formula & space group & functional & result \\
\hline
La$_3$MgIn$_{12}$ & #123 & DFT-r2SCAN & nearest neighbours (In–In) 3.18 Å; nearest neighbours (Mg–In) 3.18 Å; nearest neighbours (La–In) 3.35 Å \\
Zr$_2$Ni$_3$Ga & #194 & DFT-r2SCAN & nearest neighbours (Ni–Ni) 2.46 Å; nearest neighbours (Ni–Ga) 2.47 Å; nearest neighbours (Zr–Ni) 2.80 Å \\
CaFe$_2$O$_4$ & #59 & r2SCAN+U & nearest neighbours (Fe–O) 1.97 Å; nearest neighbours (Ca–O) 2.30 Å \\
CaNbO2N & Pmc21 & DFT-r2SCAN & nearest neighbours (Nb–N) 1.86 Å; nearest neighbours (Nb–O) 1.97 Å; nearest neighbours (Ca–O) 2.31 Å \\
RuBe$_2$ & #194 & DFT-r2SCAN & nearest neighbours (Be–Be) 2.13 Å; nearest neighbours (Ru–Be) 2.51 Å \\
Hf$_6$WSb$_2$ & #189 & DFT-r2SCAN & nearest neighbours (Hf–W) 2.69 Å; nearest neighbours (Hf–Sb) 2.96 Å \\
C$_8$H$_{18}$S$_2$Te & #15 & r2SCAN+rVV10 & nearest neighbours (C–H) 1.09 Å; nearest neighbours (C–C) 1.52 Å; nearest neighbours (C–S) 1.87 Å; nearest neighbours (Te–S) 2.41 Å \\
Nb6PtAl & Pm-3 & DFT-r2SCAN & nearest neighbours (Nb–Nb) 2.57 Å; nearest neighbours (Nb–Pt) 2.89 Å; nearest neighbours (Nb–Al) 2.90 Å \\
TaCo$_4$Ir & #216 & DFT-r2SCAN & nearest neighbours (Co–Co) 2.35 Å; nearest neighbours (Co–Ir) 2.76 Å; nearest neighbours (Ta–Co) 2.76 Å \\
RbInSiTe$_4$ & #11 & r2SCAN+rVV10 & nearest neighbours (Si–Te) 2.52 Å; nearest neighbours (In–Te) 2.78 Å; nearest neighbours (Rb–Te) 3.73 Å \\
Pt2Au13 & P-1 & DFT-r2SCAN & nearest neighbours (Pt–Au) 2.85 Å; nearest neighbours (Au–Au) 2.86 Å \\
Mg2Zr3Rh3 & P63/mcm & DFT-r2SCAN & nearest neighbours (Zr–Rh) 2.69 Å; nearest neighbours (Mg–Mg) 2.72 Å \\
LiZrPtTl & #216 & DFT-r2SCAN & nearest neighbours (Li–Tl) 2.84 Å; nearest neighbours (Li–Zr) 2.84 Å; nearest neighbours (Zr–Pt) 2.84 Å \\
C$_8$H$_4$ClF$_3$N$_4$ & #19 & r2SCAN+rVV10 & nearest neighbours (C–H) 1.07 Å; nearest neighbours (C–N) 1.31 Å; nearest neighbours (C–F) 1.34 Å; nearest neighbours (N–N) 1.36 Å; nearest neighbours (C–C) 1.37 Å; nearest neighbours (C–Cl) 1.73 Å \\
C$_{18}$H$_{26}$MgN$_8$O$_{10}$S$_2$ & #2 & r2SCAN+rVV10 & nearest neighbours (C–S) 1.72 Å; nearest neighbours (Mg–O) 2.04 Å \\
S$_2$Cl$_2$ & #43 & r2SCAN+rVV10 & nearest neighbours (S–S) 1.93 Å; nearest neighbours (S–Cl) 2.10 Å \\